First-principles data

Formula, Space group, Case, Functional, Average lattice thermal conductivity at 300 K (HSE06) [W/m·K], Smallest principal value of the HSE06 BTE lattice thermal conductivity tensor at 300 K [W/m·K], "Lattice thermal conductivity anisotropy ratio κ_max/κ_min at 300 K (BTE, HSE06)", HSE06-BTE average phonon linewidth normalized by frequency at 300 K [%], "Proportion of lattice thermal conductivity due to interband phonon tunnelling at 300 K (Boltzmann transport, HSE06) [%]"
CuBe2BS4, P-42m, temperature: 300, Boltzmann equation in the hybrid HSE06, 20.9, 20.73, 1.02, 0.71, 0.76